Calculated properties

At the TASK level, a Si substitutional on Ge (9-fold site) in Y₂Sc₄Ge₃O₂ (I4/mmm, No. 139) (Si doping level: 16.7%) shows a D(E) averaged from about 0.4 eV below to about 0.4 eV above EF of 0.460 states/eV per atom.

According to HSEsol, SrBiO₂Br(010) surface (P2₁/m, No. 11) (film thickness 10.6 Å) has an ionisation energy of 5.96 eV.

At the MS-PBEl level, FeNi₂Pt₄ (Immm, No. 71) (remark: doubtful: it includes the strain energy of another functional's geometry) shows a heat of formation of -0.19 eV per atom.

At the HSE12 level, ordered PbS₀.₇₅Se₀.₂₅ (Pmmn, No. 59) shows a computed energy gap of 1.01 eV.

At the PBEsol level, Ti₄InGeN₂(112̄0) surface (P6̄m2, No. 187) (film thickness 4.5 Å) shows a D(E) averaged from about 0.2 eV below to about 0.2 eV above EF of 0.662 states/eV per atom.

At the optB88-vdW level, a (101̄0)-oriented film of TiV₂ (about 13 Å thick, with zinc in place of the outermost vanadium) shows a D(E) averaged from about 0.2 eV below to about 0.2 eV above EF of 1.464 states/eV per atom.

According to r2SCAN+rVV10, a neutral Cu vacancy defect (site 4 of 4) in Au₅Cu₇ (C2/m, No. 12) (calculated in a cell of 36 atoms) has a D(E) averaged from about 0.4 eV below to about 0.4 eV above EF of 0.285 states/eV per atom.

At the MACE-MPA-0 (machine-learned potential) level, Y₂CoIr₂Rh (C2/m, No. 12) shows a G_VRH of 56.35 GPa, an E_VRH of 150.9 GPa, a highest phonon frequency at q = 0 for the cell used in the calculation of 235.8 cm^-1, an enthalpy of mixing ΔH_mix from the R3̄m end members Y₂Ir₃Rh and Y₂Co₃Rh of -27.78 meV per atom, a Poisson's ratio from the Hill-averaged bulk and shear moduli of 0.339 and a longitudinal wave velocity of the polycrystalline aggregate of 4.506 km/s.

At the r²SCAN level, a neutral Te vacancy defect (site 1 of 4) in Pb₇Se₃Te₄ (P1, No. 1) (calculated in a cell of 42 atoms) shows a computed widest DOS gap near the Fermi level EF of 0.445 eV and a computed electronic gap between occupied and empty levels of 0.378 eV.

At the AM05 level, Pt₂NiZn(100) surface (I4/mmm, No. 139) (film thickness 9.7 Å) (remark: doubtful: it includes the strain energy of another functional's geometry) shows a γ_surf of 2.33 J/m².

At the PBEsol level, a neutral Ba vacancy (10-fold site) in Ba2ZnS3 (Pnma) (48-atom cell, from the pure elements) (remark: doubtful) shows a defect formation energy of 7.08 eV.

At the r²SCAN level, Ag₂GeS₃(010) surface (Cc, No. 9) (film thickness 18.1 Å) shows a mean NN distance of 2.299 Å, a separation of the film's two opposite outermost atomic planes of 17.26 Å and a minimum interatomic distance of 2.150 Å.

According to MACE-MPA-0 (machine-learned potential), a neutral native Pt interstitial in CaLa₂Pt₂ (P4/mbm, No. 127) (30-atom cell, chemical potentials of the pure elements) has a defect formation energy of -0.37 eV.

According to PBEsol, Fe₃S(100) surface (I4̄, No. 82) (film thickness 8.9 Å) has a γ_surf of 1.56 J/m².

According to PBEsol, a B substitutional on Co in PdCoO₂ delafossite (sublattice concentration 1/7) has a substitution energy of -0.92 eV.

At the PBEsol level, RuIr₂NiAl₄ (P4mm, No. 99) shows a D(E) averaged from about 0.4 eV below to about 0.4 eV above EF of 0.270 states/eV per atom.

At the r²SCAN level, an Os substitutional on Fe in VFeIrPt (Pmmm, No. 47) (sublattice concentration 1/8) (remark: doubtful) shows a D(E) averaged from about 0.4 eV below to about 0.4 eV above EF of 0.585 states/eV per atom, a spin polarization P close to the Fermi level of -49.04 %, a net μ_spin per cell of 12.96 μB and a highest spin magnetic moment among all atomic sites of 3.163 μB.

According to r²SCAN, YSc₂S₃ (P3̄m1, No. 164) has a heat of formation of -2.19 eV per atom.

According to PBEsol, BaCa₂Br₆(112̄0) surface (P3̄1m, No. 162) (film thickness 14.7 Å) has an electron affinity (EA) of 2.55 eV.

According to HSE06, the (001) surface of Ti4In2C (I41/amd) (12.7 Å film) has an electron work function of 3.97 eV.

At the r²SCAN level, the (11-20) surface of Li2BaSrBi2 (P-3m1) (7.4 Å film) shows an ionisation energy of 3.60 eV.

According to vdW-DF-C09, a (101̄0)-oriented film of Ag₅Al (film thickness ca. 9 Å, Miller–Bravais indices {11-20} in the hexagonal parent, Cu substitution at the outermost Ag positions) (remark: doubtful) has a D(E) averaged from about 0.2 eV below to about 0.2 eV above EF of 0.366 states/eV per atom.

At the r²SCAN level, the (100) surface of TaPd8 (I4/mmm) (4.1 Å film) shows a mean NN distance of 2.653 Å, a separation of the film's two opposite outermost atomic planes of 2.638 Å and a minimum interatomic distance of 2.591 Å.

According to PET-OMAD-S (machine-learned potential), Ta₂Al₃ (Fdd2, No. 43) has a volume per atom of 15.9 Å^3/atom.